Simulation summary

| crystal | symmetry | method | computed band gap [eV] |
|---|---|---|---|
| In5GaP4Sb2 | C222 | r2SCAN | 0.38 |